DFT results

Compound, Symmetry, System, Theory, Mean αL (300–1200 K) from uMLIP molecular dynamics [10⁻⁶/K], max-to-min spread Δα of the unit-cell axial expansivities between 300 and 1200 K in MD simulations using a universal potential [10⁻⁶/K]
Ba3Al4O9, "C2, No. 5", temperature: 1200, PET-MAD, 9.1, 9.6